| Crystal | Case | Method | Remark | Result |
|---|---|---|---|---|
| (101) facet of SiO2 in the α-cristobalite phase capped with 4.9 NH2 per nm² | Si atom (in Cl5Si2; bonded to 2 Cl and Si, and to N of the surface) of the adsorbed product of the step N-H* + Si2Cl6 → N-Si(SiCl3)Cl2* + HCl (SiCl3 = trichlorosilyl), adsorbed at an areal density of 0.61/nm² | r2SCAN+rVV10 | one of several forms of this termination; the surface is metastable, as it has a lower form; the product may have lower forms | smallest bond length d(Si–Cl) 2.04 Å; longest Si-Cl bond distance 2.05 Å; interatomic distance between bonded Si atoms 2.35 Å; adsorbate–surface Si–N bond length 1.69 Å; z coordinate relative to the highest non-hydrogen atom of the slab without adsorbate 1.4 Å |
| Ge(100)-(2×1), with one H on each dimer atom | Si atom (in Cl5Si2; bonded to 3 Cl and Si) of the adsorbed product of the step Ge-H* + Si2Cl6 → Ge-Si(SiCl3)Cl2* + HCl (SiCl3 = trichlorosilyl), coverage 0.78 per nm² | r2SCAN+rVV10 | the product may have lower forms | smallest bond length d(Si–Cl) 2.03 Å; longest Si-Cl bond distance 2.05 Å; interatomic distance between bonded Si atoms 2.33 Å; z coordinate relative to the highest non-hydrogen atom of the slab without adsorbate 3.9 Å |
| GaAs(110), with one OH on each top Ga and one H on each top As | Si atom (in Cl5Si2; bonded to 2 Cl and Si, and to O of the surface) of the adsorbed product of the step O-H* + Si2Cl6 → O-Si(SiCl3)Cl2* + HCl (SiCl3 = trichlorosilyl), coverage 0.74 per nm² | r2SCAN+rVV10 | the surface is metastable, as it has a lower form; the product may have lower forms | smallest bond length d(Si–Cl) 2.05 Å; longest Si-Cl bond distance 2.07 Å; interatomic distance between bonded Si atoms 2.34 Å; adsorbate–surface Si–O bond length 1.58 Å; z coordinate relative to the highest non-hydrogen atom of the slab without adsorbate 1.5 Å |